Calculations on the reaction O-H* + Ir(acac)3 → O-Ir(acac)2* + Hacac (first ligand exchange) on hydroxylated α-Al2O3(0001) surface (15.3 bridging OH nm⁻²) (1.37 nm² cell) with r2SCAN+rVV10 yield a formed Ir-O bond length in the final state (FS) of 2.12 Å. Calculations on the reaction N-H* + AlH3(NMe3) → N-AlH2(NMe3)* + H2 (AlH3(NMe3) = trihydrido(trimethylamine)aluminium) on NH2/NH-terminated amorphous Si3N4 (4.3 NH2/nm², 4.3 NH/nm²) (1.16 nm² cell) with r2SCAN+rVV10 (remark: one patch of a glass that a learned potential made; the slab has a lower form) yield a H-H separation at the saddle point (bond formed in the reaction) of 1.05 Å, a d_TS(Al–N) of the bond formed in the reaction of 2.02 Å, a d_TS(N–H) of the bond cleaved in the reaction of 1.32 Å, a d_TS(Al–H) of the bond cleaved in the reaction of 1.86 Å and a lower bound on the imaginary frequency of the transition state of 1193 cm-1. Calculations on substitutional osmium on the gallium site in IGZO in P2/m, #10 (with its cations ordered, net spin 2 μB at charge +3 and 1 μB at charge +2) with r²SCAN (remark: this method missed its lab check) yield a transition level ε(+3/+2) measured from the VBM of 0.39 eV and a transition level ε(+3/+2) measured down from the CBM of 1.41 eV. With harmonic transition-state theory on r2SCAN+rVV10//rev-vdW-DF2, we obtain for Ir(acac)3* → Ir(acac)2* + acac* on O-precovered Ir(111) (5.0 O/nm²) (1.61 nm² cell, acac: acetylacetonate) (remark: the same calculation in rev-vdW-DF2 missed its lab check on clean surfaces' barriers; any barrier to entering the layer is left out; DFT didn't follow the whole path; may be too fast, as any rise to the separated fragments isn't counted) a log₁₀ of the reaction probability per gas-surface collision at 300 °C, without blocking by the layer of 0.0. Calculations on an In atom (neighbours O at 2.03, 2.06, 2.23, 2.29, 2.31 and 2.35 Å; nearest metal Zn at 2.99 Å; 2.68 Å from the defect) at interstitial H (charge +1; as a hydroxyl; nearest metals In at 2.7 Å, In at 2.7 Å, In at 2.8 Å, In at 3.2 Å and Ga at 3.4 Å) in a-In–Ga–Zn–O with cation ratio In:Ga:Zn = 2:1:1 with r²SCAN (remark: such values missed their lab check, which had only other elements; a learned potential made the glass) yield a ¹¹⁵In quadrupole coupling C_Q (eQV_zz/h) of -267 MHz and a quadrupolar asymmetry parameter η_Q of 0.87. Calculations on layer-doped Pca21 ZrO2 (Y cation fraction 6.25%, adjacent cation planes parallel to the ab plane filled in succession, charge compensated by vacancies on 1.56% of the O sublattice) (stress-free, Zr30Y2O63 cell, uniform polarization reversal through the tetragonal structure) with HSE06 on r2SCAN+rVV10 geometries (remark: not checked against measurements) yield a ferroelectric switching barrier of 20.6 meV per formula unit. With GGA-PBEsol, we obtain for H interstitial at the asymmetric 70° (10 -6 -4 1)/(8 -6 -2 -9) grain boundary in hcp Ru (site ranked 14 of 112 from the most stable by a learned potential, 0.99 solute atoms per nm²) (remark: not checked against measurements) an energy change on moving the solute from its most stable site in bulk Ru to this site (negative if bound) of -0.27 eV. Calculations on substitutional magnesium on the silicon site neighboring oxygen in an interstitial position in 4H-silicon carbide in P63mc, #186 (4H polytype, charge 0, Cs symmetry, local vibrational mode: the only one, mainly a stretch of C-O) with RPBE at r2SCAN's lattice yield a harmonic frequency ω of 1280 cm-1. With r2SCAN+rVV10//rev-vdW-DF2, we obtain for the reaction CH3OH* → CH3O* + H* on Mo(321) (remark: not checked against measurements) a reaction energy with each species adsorbed separately of -1.87 eV. Calculations on substitutional lanthanum on the hafnium site in m-hafnia (charge -1, no free-carrier scattering, 1e20 defects/cm³, averaged over directions) with HSE06 (partly with r2SCAN force constants) + T-matrix and Boltzmann transport (remark: the same calculation in r2SCAN missed its lab check on dopants that give free carriers; the defect's scattering is probably a little low; the host's anharmonic force constants fit less well than usual) yield a lattice thermal conductivity at room temperature with defect scattering from force-constant changes only of 10.8 W m⁻¹ K⁻¹. With HSE, we obtain for substitutional lead on the silicon site in zinc blende Ge0.5Si0.5 a nearest-neighbour distance d_NN of Pb (neighbour: Ge), charge 0 of 2.59 Å and a Pb dopant offset from the lattice site at q = 0 of 0.05 Å. With LAK + Landauer transport, we obtain for the CsCl-type NiAl Σ75 (3 -4 0)/(2 -11 10) asymmetric grain boundary (52.2°) decorated with C interstitials (site ranked 2 of 108 from the most stable by a learned potential, 0.81 solute atoms per nm²) (remark: the same calculation in r2SCAN missed its lab check on pure metals' clean boundaries; may depend on the cell's size; may not be converged) a Δγ_GB (specific resistance change from the clean GB) of 0.069 fΩ m², a RA of 0.847 fΩ m², a mean reflection coefficient for electrons arriving from the (3 -4 0) grain of 46.3 %, a mean reflection coefficient for electrons arriving from the (2 -11 10) grain of 46.9 % and an areal Landauer conductance of 0.5500 ×10¹⁵ S/m².